Calculated properties

Formula; System; Theory; Remark; Fermi energy relative to the Si VBM at which charge states 0 and -1 are equally stable [eV]; Trap level depth Ec − Et for the 0/-1 transition, relative to Ec of silicon [eV]; Thermodynamic transition level ε(0/-1) relative to the valence band maximum of amorphous SiO2 [eV]; Thermodynamic transition level (0/-1), energy below the conduction band minimum of amorphous SiO2 [eV]; Fermi energy relative to the Si VBM at which charge states -1 and -2 are equally stable [eV]; Trap level depth Ec − Et for the -1/-2 transition, relative to Ec of silicon [eV]
Si vacancy near the interface of SiO2 on Si(001) under 1.5% biaxial compression; 7.7 Å on the Si side of interface 1, site bonded to 4 Si atoms; HSE; "one site in one model; this method missed its lab check"; 0.58; 0.37; 4.10; 3.37; 0.82; 0.13